Compound; Symmetry; Method; Result; experiment
NaRhGeO4; P4122; r2SCAN; "D_calc 5.52 g/cc; energy relative to the most stable decomposition products -6 meV/atom; cohesive energy E_c 4.67 eV atom⁻¹"; -
Tl2RhIrS4; R-3m, no. 166; r2SCAN+rVV10; "D_calc 8.61 g/cc; energy relative to the most stable decomposition products 38 meV/atom; cohesive energy E_c 4.29 eV atom⁻¹; electronic density of states at the Fermi level N(E_F) 0.16 per eV per atom"; -
ScTc2; Fd-3m, no. 227; r2SCAN; "D_calc 7.92 g/cc; energy relative to the most stable decomposition products 36 meV/atom; cohesive energy E_c 5.80 eV atom⁻¹; electronic density of states at the Fermi level N(E_F) 0.92 per eV per atom"; -
Ti3Re6Al; Amm2, no. 38; PBEsol; "D_calc 14.68 g/cc; energy relative to the most stable decomposition products 32 meV/atom; electronic density of states at the Fermi level N(E_F) 0.53 per eV per atom"; -
IrSn2; Fm-3m, no. 225; r2SCAN+rVV10; "D_calc 11.18 g/cc; energy relative to the most stable decomposition products -31 meV/atom; cohesive energy E_c 5.16 eV atom⁻¹; electronic density of states at the Fermi level N(E_F) 0.39 per eV per atom"; -
MgMo2CN2; P63/mmc, no. 194; PBEsol; "D_calc 7.26 g/cc; energy relative to the most stable decomposition products 7 meV/atom; electronic density of states at the Fermi level N(E_F) 0.12 per eV per atom"; -
Zn2SiO4; Fddd; r2SCAN; "D_calc 4.99 g/cc; energy relative to the most stable decomposition products 94 meV/atom; cohesive energy E_c 4.88 eV atom⁻¹"; Zn2SiO4 (willemite, R-3): density 4 g/cm³
BeZr6Cl12; R-3, no. 148; r2SCAN; "D_calc 3.58 g/cc; energy relative to the most stable decomposition products -31 meV/atom; cohesive energy E_c 4.72 eV atom⁻¹"; -
LiAg2SbS4; I-42m, no. 121; r2SCAN; "D_calc 4.15 g/cc; energy relative to the most stable decomposition products 17 meV/atom; cohesive energy E_c 3.15 eV atom⁻¹"; -
TaNbO4; Cmmm; r2SCAN; "D_calc 7.95 g/cc; energy relative to the most stable decomposition products 96 meV/atom; cohesive energy E_c 7.08 eV atom⁻¹; electronic density of states at the Fermi level N(E_F) 0.45 per eV per atom"; -
AgBr (silver bromide); P4/nmm, no. 129; r2SCAN+rVV10; "D_calc 6.53 g/cc; energy relative to the most stable decomposition products 49 meV/atom; cohesive energy E_c 2.71 eV atom⁻¹"; "AgBr (Fm-3m): cohesive energy 477 kJ/mol (heats of formation); AgBr (face centered cubic, Fm-3m): density 6.47 g/cm³"
TaW2B; Cmcm; r2SCAN; "D_calc 17.09 g/cc; energy relative to the most stable decomposition products 15 meV/atom; cohesive energy E_c 7.96 eV atom⁻¹; electronic density of states at the Fermi level N(E_F) 0.24 per eV per atom"; -
CaSc3Ge4Te4; P4mm, no. 99; r2SCAN+rVV10; "D_calc 5.82 g/cc; energy relative to the most stable decomposition products 245 meV/atom; cohesive energy E_c 4.26 eV atom⁻¹; electronic density of states at the Fermi level N(E_F) 0.44 per eV per atom"; -
YbPdSn2; Cmcm, no. 63; r2SCAN; "D_calc 9.48 g/cc; energy relative to the most stable decomposition products -2 meV/atom; cohesive energy E_c 3.86 eV atom⁻¹; electronic density of states at the Fermi level N(E_F) 0.50 per eV per atom"; -
SnTa2O6; P-31m; r2SCAN; "D_calc 7.56 g/cc; energy relative to the most stable decomposition products 96 meV/atom; cohesive energy E_c 6.67 eV atom⁻¹"; -
Mn4FeGe3N8; P-4, no. 81; r2SCAN; "D_calc 5.44 g/cc; energy relative to the most stable decomposition products 37 meV/atom; cohesive energy E_c 4.58 eV atom⁻¹; electronic density of states at the Fermi level N(E_F) 0.13 per eV per atom"; -
Ti8NbGa2SbH3; P4/mmm, no. 123; r2SCAN; "D_calc 6.00 g/cc; energy relative to the most stable decomposition products 42 meV/atom; cohesive energy E_c 4.38 eV atom⁻¹; electronic density of states at the Fermi level N(E_F) 0.72 per eV per atom"; -
YAuS2; R-3m, no. 166; r2SCAN; "D_calc 5.44 g/cc; energy relative to the most stable decomposition products 47 meV/atom; cohesive energy E_c 4.85 eV atom⁻¹"; -
CuZn2Au3Si2Te8; P-4, no. 81; HSE06; "D_calc 6.74 g/cc; energy relative to the most stable decomposition products 24 meV/atom"; -
V6Si5; Ibam, no. 72; r2SCAN; "D_calc 5.21 g/cc; energy relative to the most stable decomposition products 6 meV/atom; cohesive energy E_c 5.24 eV atom⁻¹; electronic density of states at the Fermi level N(E_F) 0.61 per eV per atom"; V6Si5 (Ti6Ge5 type, Immm): density 5.09 g/cm³
SrTc2Ge2; Imma, no. 74; r2SCAN; "D_calc 7.18 g/cc; energy relative to the most stable decomposition products 9 meV/atom; cohesive energy E_c 4.79 eV atom⁻¹; electronic density of states at the Fermi level N(E_F) 0.44 per eV per atom"; -
Na4In3AlTe8; Cc, no. 9; r2SCAN+rVV10; "D_calc 4.61 g/cc; energy relative to the most stable decomposition products 20 meV/atom; cohesive energy E_c 2.99 eV atom⁻¹"; -
Ca2CdBi2; Pm, no. 6; r2SCAN+rVV10; "D_calc 6.61 g/cc; energy relative to the most stable decomposition products 16 meV/atom; cohesive energy E_c 2.96 eV atom⁻¹"; -
LiInS2; P3m1; r2SCAN; "D_calc 3.77 g/cc; energy relative to the most stable decomposition products 53 meV/atom; cohesive energy E_c 3.55 eV atom⁻¹"; LiInS2 (orthorhombic, Pna21): density 3.54 g/cm³